3R-MoS2 (R3m), Br on S's site, on the 3a site with 3 Mo neighbours at a mean 2.40 Å / DD-RSH-CAM / d_min(Br–Mo), q = 0 2.59 Å / displacement of Br from the lattice site in charge state 0 0.31 Å / d_min(Br–Mo), q = -1 2.69 Å / displacement of Br from the lattice site in charge state -1 0.35 Å